DFT results

crystal & symmetry & case & method & result \\
\hline
Na3BS3 & C2/c & - & the RPA on formation and cohesion (on r2SCAN's orbitals) & RPA cohesive energy 3.58 eV/atom; energy of formation from the elements within the RPA -1.18 eV/atom \\
LaTh2Si6 & P6/mmm & (11-21) surface & r²SCAN & specific surface energy 0.87 J m-2 \\